DFT results

* cubic pyrochlore Y₂Ge₂O₇, Y_Ge center, defect formation energy minimized over growth conditions: r²SCAN with HSE06 band edges (remark: further charges may be stable) defect formation energy ΔHD,q (q = +1, EF = EV) 3.47 eV, defect formation energy ΔHD,q (q = 0, EF = EV) 3.14 eV, defect formation energy ΔHD,q (q = -1, EF = EV) 4.42 eV
* Ba3ZrRuO7 [I4mm], (001) surface, ending in O over Ba and ZrO2: r2SCAN WF 1.81 eV